Relaxed structures from a DFT study of interstitial Si in HfZrO4 (P21)

They can include metastable forms and reference structures, such as a clean host or a free molecule. Learned potentials proposed many of the starting structures, and made any amorphous part.

A periodic cell (Hf16O64SiZr16, charge +2), relaxed in r2SCAN with forces of up to 0.28 eV/Å left:
97
Lattice="-0.0046 0 10.5321 10.0993 0 5.2652 -0.0023 10.1551 5.266" pbc="T T T"
O 2.06 0.637 2.01
Zr 0.887 2.501 2.544
Zr 3.912 0.064 2.852
O 2.69 3.499 3.3
O 0.11 1.248 3.917
O 0.194 6.339 3.871
O 5.436 1.202 3.979
O 0.139 3.805 4.1
O 7.983 0.726 4.577
O 2.858 0.778 4.595
O 2.858 5.885 4.611
Hf 3.918 2.502 5.117
Hf 1.182 5.079 5.448
O 2.219 3.288 5.94
O 7.272 3.282 5.937
O 2.211 8.387 5.97
O 4.861 1.256 6.448
O 9.856 1.296 6.501
O 4.856 6.37 6.492
O 4.885 3.809 6.67
O 2.147 0.717 7.181
O 7.22 0.69 7.178
O 2.155 5.801 7.196
O 7.202 5.783 7.199
Zr 1.149 2.545 7.69
Zr 6.284 2.545 7.676
Zr 1.214 7.663 7.733
Zr 6.236 7.647 7.759
Zr 3.883 5.121 8.038
Zr 8.903 5.113 8.074
O 7.986 3.225 8.58
O 2.856 3.277 8.575
O 2.89 8.327 8.647
O 7.971 8.319 8.618
O 5.237 1.23 8.994
O 0.221 1.294 9.147
O 5.243 6.342 9.148
O 0.214 6.374 9.165
O 0.253 3.828 9.343
O 5.291 3.805 9.299
O 0.194 8.892 9.337
O 5.258 8.867 9.336
O 2.871 0.644 9.752
O 7.868 0.752 9.825
O 2.867 5.781 9.838
O 7.896 5.808 9.838
Hf 3.934 2.419 10.018
Hf 8.859 2.541 10.407
Hf 3.882 7.612 10.351
Hf 8.973 7.629 10.364
Hf 1.193 0.016 10.73
Hf 6.248 5.094 10.696
Hf 1.128 5.187 10.662
Hf 1.176 10.149 10.708
Hf 6.279 10.127 10.703
O 7.166 3.279 11.247
O 7.296 8.319 11.249
O 2.23 8.393 11.259
O 2.434 2.898 11.425
O 4.871 1.31 11.59
O 9.89 1.28 11.742
O 4.868 6.336 11.761
O 9.908 6.356 11.751
O 9.896 3.818 11.935
O 4.911 8.854 11.903
O 9.922 8.899 11.918
O 4.69 3.764 12.061
O 2.156 5.819 12.401
O 7.215 0.704 12.462
O 7.201 5.756 12.469
Si 3.566 2.611 12.691
Zr 1.181 7.636 13.007
Zr 6.268 7.625 12.993
Zr 6.307 2.49 13.078
Zr 3.851 10.074 13.232
Zr 8.944 0.004 13.349
Zr 8.934 5.122 13.339
Zr 8.888 10.113 13.337
Zr 3.854 5.347 13.418
O 2.967 8.205 13.836
O 7.981 3.255 13.872
O 7.955 8.306 13.893
O 5.298 6.409 14.468
O 5.174 3.845 14.598
O 0.24 8.898 14.592
O 5.258 8.908 14.582
O 7.932 5.802 15.113
Hf 8.947 2.548 15.6
Hf 8.924 7.636 15.651
Hf 3.908 7.688 15.685
Hf 6.237 10.128 15.95
Hf 6.226 5.092 15.975
O 7.247 8.356 16.509
O 9.892 6.378 17.017
O 9.974 3.848 17.159
O 4.876 8.924 17.214
O 9.927 8.898 17.197

A periodic cell (Hf16O64SiZr16, charge -2), relaxed in r2SCAN with forces of up to 0.40 eV/Å left:
97
Lattice="-0.0046 0 10.5321 10.0993 0 5.2652 -0.0023 10.1551 5.266" pbc="T T T"
O 2.168 0.651 1.965
Zr 1.11 2.44 2.571
Zr 3.864 0.013 2.85
O 2.889 3.194 3.368
O 5.239 1.292 3.883
O 0.196 6.365 3.922
O 0.424 1.108 4.056
O 0.29 3.832 4.122
O 2.929 0.616 4.647
O 7.931 0.58 4.601
O 2.872 5.801 4.611
Hf 3.846 2.526 5.079
Hf 1.202 5.06 5.482
O 6.97 2.902 5.647
O 2.138 3.171 5.983
O 2.202 8.293 6
O 9.977 1.167 6.416
O 4.786 1.227 6.5
O 4.944 6.354 6.515
O 4.638 3.778 6.58
O 2.193 5.759 7.237
O 7.031 0.326 7.309
O 2.15 0.634 7.256
O 6.798 4.488 7.569
Zr 6.05 2.503 7.691
Zr 6.237 7.738 7.694
Zr 1.188 2.487 7.793
Zr 1.161 7.593 7.802
Si 8.496 2.673 7.956
Zr 8.938 0.007 8.144
Zr 3.935 5.09 8.071
Zr 8.765 5.272 8.066
O 2.897 8.294 8.635
O 2.826 3.272 8.678
O 7.939 8.328 8.668
O 0.141 1.216 9.118
O 0.188 6.277 9.142
O 5.283 6.381 9.125
O 5.155 1.297 9.187
O 5.258 8.908 9.335
O 0.158 3.754 9.438
O 5.123 3.804 9.405
O 0.155 8.8 9.405
O 2.891 5.813 9.843
O 7.885 5.844 9.836
O 2.816 0.747 9.858
O 7.904 0.833 9.86
Hf 3.797 2.546 10.428
Hf 9.065 2.519 10.445
Hf 3.927 7.616 10.375
Hf 8.948 7.627 10.41
Hf 6.213 0.116 10.706
Hf 1.264 5.058 10.66
Hf 6.221 5.061 10.697
Hf 1.201 10.035 10.766
Hf 6.216 10.131 10.755
O 7.288 3.287 11.156
O 7.207 8.241 11.216
O 2.079 3.249 11.304
O 2.226 8.245 11.268
O 4.864 6.326 11.735
O 9.906 1.178 11.789
O 4.818 1.307 11.781
O 9.905 6.309 11.761
O 4.854 3.809 11.949
O 4.817 8.847 11.929
O 9.962 3.774 12.003
O 9.902 8.837 11.984
O 7.176 0.763 12.506
O 2.204 5.715 12.484
O 7.194 5.73 12.472
Zr 6.212 2.571 13.032
Zr 1.227 7.535 13.041
Zr 6.252 7.638 13.017
Zr 8.913 5.039 13.347
Zr 3.917 5.085 13.378
Zr 3.877 10.128 13.361
O 7.998 3.144 13.788
O 2.902 8.303 13.928
O 7.94 8.176 13.972
O 5.221 6.403 14.4
O 5.234 3.862 14.586
O 0.201 8.866 14.628
O 5.246 8.924 14.63
O 7.909 5.601 15.094
Hf 8.838 2.402 15.577
Hf 3.914 7.597 15.654
Hf 8.792 7.465 15.772
Hf 1.194 10.079 15.98
Hf 6.301 4.93 16.15
O 7.3 8.66 16.511
O 10.047 6.213 16.988
O 4.842 8.919 17.192
O 9.479 3.619 17.349
O 7.615 6.475 17.338
O 9.938 8.759 17.278
Zr 8.89 10.096 18.578
